Q: What does r²SCAN molecular dynamics give for the recoil ejection of W from the surface of clean W(110) surface after addition of 1.2 O/nm² (W launched straight out along the surface normal, E_recoil = 11.45 eV, 10×W-W + 1×W-O bonds, 1.16 Å under the highest atom, A = 0.85 nm², T = 0 K, one run)?
A: The surface-normal KE of W (t = 159.25 fs) is 1.24 eV, the surface-normal KE of W (t = 207.25 fs) is 0.85 eV and the surface-normal KE of W (t = 261.25 fs) is 0.69 eV.